DFT results

Ga3BiTe2 (I4/mmm) by AM05 -> volume per atom 24.9 A^3/atom
PbHg₂S₃ (Cc, monoclinic) by DFT-LDA -> hole eff. mass (directional harmonic avg.) 0.715 m₀
Mn2GeSe4 (I-42m), -0.8% uniaxial strain along [001] by DFT (r2SCAN) (remark: doubtful: it relaxed to a cell whose proportions differ from the given one's by over 8%) -> net magnetization 0.00 μB per atom
Mo₂AuSe₄ (Fd-3m, cubic), lattice fixed to that of Cr₂AuSe₄ by DFT (r2SCAN) -> bulk modulus B 116 GPa
Co₃Pd₂ (P4/mmm, tetragonal) by LDA (VWN) -> net magnetization 1.21 μB per atom
ordered LaScHf₀.₅Zr₀.₅Pt₂ (C222, orthorhombic) by HSEsol+SOC -> volume per atom 22.4 A^3/atom
MoCo₂PtSi₅ (Cm, monoclinic) by BEEF-vdW (remark: doubtful: it includes the strain energy of another functional's geometry) -> enthalpy of formation -0.31 eV per atom
AgGa₃As₂Te₂ (P-4m2, tetragonal) by PET-MAD-S 1.6 (machine-learned potential) -> shear modulus (VRH average) 24.68 GPa, E_Hill 64.07 GPa, C11 93.72 GPa, C12 21.81 GPa, C13 40.45 GPa, C33 83.40 GPa
Zn₂InBi₂ (I4/mmm, tetragonal) by DFT-LDA -> volume per atom 24.7 A^3/atom
WRu₃IrSi₅ (P4mm, tetragonal) by DFT (r2SCAN) -> enthalpy of formation -0.40 eV per atom
PbPtO₄ (P2/m, monoclinic) by DFT (r2SCAN) -> enthalpy of formation -0.80 eV per atom
MnIr₃Al₂ (P-3m1, trigonal), parallel spin configuration by DFT (r2SCAN) -> net magnetization 0.72 μB per atom